{"formula": "RbSc₂Cl₇", "sg": "No. 65", "case": "ε_biax = -1.5% in the (001) plane", "xc": "r2SCAN", "lattice constant a [angstrom]": 7.953, "length of lattice vector b [angstrom]": 12.93, "c-axis length [angstrom]": 5.014, "density [g/cm3]": 2.728, "average nearest-neighbor distance [angstrom]": 2.634, "shortest Rb nearest-neighbour distance [angstrom]": 3.438}
{"formula": "Cs₂La₂SSe₃", "sg": "No. 156", "xc": "GW (G0W0 from r²SCAN)", "theoretical direct band gap [eV]": 3.818}
{"formula": "SnSi₅", "sg": "No. 44", "xc": "PET-OMAD-S (machine-learned potential)", "remark": "without LO-TO splitting", "highest-frequency Γ mode without LO–TO splitting [cm⁻¹]": 487}
{"formula": "K₂SeSO₅", "sg": "No. 1", "xc": "PBEsol", "K0 [GPa]": 17}
{"formula": "MgVO₂", "sg": "No. 12", "case": "uniaxial strain ∥ [100]: +2%, transverse dimensions constant", "xc": "PBEsol", "net spin moment [Bohr magnetons per atom]": 0.00}
{"formula": "WFe₃Si₂", "sg": "No. 123", "case": "uniaxial strain ∥ [100]: -0.75%", "xc": "HSE06", "remark": "without LO-TO splitting", "highest-frequency Γ mode without LO–TO splitting [cm⁻¹]": 482}
{"formula": "BeZnSeTe", "sg": "No. 160", "xc": "r2SCAN", "remark": "without LO-TO splitting", "highest-frequency Γ mode without LO–TO splitting [cm⁻¹]": 526}
{"formula": "CdSnSeO₆", "sg": "No. 149", "xc": "r2SCAN", "minimum optical phonon frequency ω_min at the Γ point (imaginary modes negative) [cm⁻¹]": 109.1, "mean high-frequency relative permittivity": 4.003, "long-wavelength index of refraction (isotropic average)": 2.001, "refractive index difference ne − no": -0.148}
{"formula": "TaAgGa", "sg": "No. 129", "case": "same cell size and shape as VAgGa", "xc": "vdW-DF2", "theoretical band gap [eV]": 0.00}
{"formula": "MnSbO₂I", "sg": "No. 11", "xc": "HSE06", "remark": "not the ground state", "mean atomic volume [Å³/atom]": 21.8}
{"formula": "FePb2", "sg": "Fmmm", "xc": "LDA", "N(E) within ~0.4 eV of EF [states/eV per atom]": 0.770, "highest spin moment of any atom [μB]": 2.592}
{"formula": "NaLuO₂", "sg": "No. 194", "case": "uniaxial strain ∥ [11̄00]: +1%", "xc": "HSE06+BSE", "n(589 nm) with excitonic effects": 1.994}